Simulation summary

We ran RPBE on r2SCAN+rVV10 geometries on a tetragonal P4mm BaTiO3(001) ferroelectric capacitor with Pt(001) electrodes under short-circuit boundary conditions (17 cation planes thick, ending in BaO, at -2% biaxial strain, fcc Pt strained to fit the film, abrupt single-domain model) (remark: the same calculation in r2SCAN+rVV10 missed its lab check; includes any change in the interface's bonding) and found that its electron barrier with polarization pointing away from the electrode minus that with it pointing toward the electrode is -0.41 eV. We ran r2SCAN+rVV10 on the etch step (*O)3SiH + HCl(g) → (*O)3SiCl + H2(g) (HCl replacing H) on α-cristobalite SiO2(101) with 4.9 Si-H per nm² (1.63 nm² cell) and found that its slab valence band maximum (VBM) including surface states, relative to vacuum, before reaction is -8.13 eV, its energy of the lowest unoccupied state of the initial slab, referenced to vacuum is -0.74 eV and its μ_⊥(TS) − μ_⊥(initial surface) per cell, positive toward the vacuum is -0.11 e Å. We ran DFT (r2SCAN) on Ru segregated at the Σ5 (310)[001] symmetric tilt grain boundary in fcc Cu (substituting on the most open Cu site, one solute atom per 0.81 nm²) (remark: this method missed its lab check) and found that its solute binding energy relative to a substitutional site in bulk Cu, negative if bound is -0.28 eV. We ran B3LYP-D4/C-PCM with no outer waters on [Pd(NH3)(OH)(H2O)2]+ in water (square planar, singlet) and found that its length of the O–H bond to the most positive H atom is 0.973 Å, its ZPE correction is 270.1 kJ/mol and its number of atoms coordinated to Pd is 4. We ran B3LYP-D4/C-PCM on the fifth transition state in the aqueous cleavage of the Si-N bond of Si(NH2)2F-NHSiH3 (a cluster model of silicon nitride) by HF (6 further explicit waters, etchant at 1 mol/L, associative path; at this point: H transfer) and found that its internuclear distance of the scissile Si–N bond to the leaving group is 1.890 Å and its magnitude of the imaginary wavenumber is 493 cm⁻¹. We ran HSE06 on r2SCAN geometries on an H atom (neighbours Ga at 1.70 Å (which has 4 O), Zn at 1.81 Å (3 O); nearest O at 2.53 and 2.58 Å) at an O vacancy holding one H (charge 0; as H on metal; the missing O was bonded to 2 Ga and 1 Zn; nearest metals Ga at 1.8 Å, Ga at 2.0 Å, Zn at 2.1 Å, Ga at 2.9 Å and Ga at 3.6 Å) in amorphous InGaZnO_x (In/Ga/Zn molar ratio 1/4/1) (remark: not checked against measurements; a learned potential made the glass; it may ionize in a larger cell; this form is never the stable one in HSE06) and found that its isotropic hyperfine coupling a_iso(¹H) is 99 MHz, its ¹H hyperfine coupling tensor principal component (smallest in magnitude) is 94.0 MHz, its intermediate-magnitude principal value of the ¹H hyperfine tensor is 96.0 MHz and its ¹H A-tensor principal value (largest by absolute value) is 106 MHz. When the reaction CHOH* → CH* + OH* on Al-terminated RuAl(100) is calculated with harmonic transition-state theory on optB88-vdW//rev-vdW-DF2 (remark: the same calculation in rev-vdW-DF2 missed its lab check on barriers), the log10 of the rate constant of the forward reaction in s⁻¹ at 200 °C is 13.0, the log10 of the rate constant of the forward reaction in s⁻¹ at 300 °C is 13.1, the log10 of the rate constant of the forward reaction in s⁻¹ at 400 °C is 13.1 and the log10 of the reverse rate coefficient in s⁻¹ per surface site at 300 °C, for unit coverages of the reacting species is -0.8. When one Ar atom in non-crystalline SiO2 with 1 mol of OH per 6 mol of Si (simulation cell Si36O75H6) (at one cell's lowest site, centred 3.38 Å from the nearest atom of the undisturbed glass, closest contact Ar to O 3.40 Å, at rest) is calculated with r2SCAN+rVV10 (remark: the glass is a bond-switching model), the net atomic charge on Ar (Bader) is 0.00 e, the max. atomic displ. (host atoms) is 0.02 Å and the host strain energy is 0.00 eV.